DFT results

[PBEsol] rhombohedral Ba₄Zn₂Al in R3̄m: N(E) within ~0.2 eV of E_F = 0.924 states/eV per atom, isotropic shear modulus μ (Hill approximation) = 11.22 GPa, E_Hill = 27.68 GPa, stiffness matrix element C11 = 33.25 GPa, stiffness matrix element C12 = 14.61 GPa, stiffness matrix element C13 = 6.71 GPa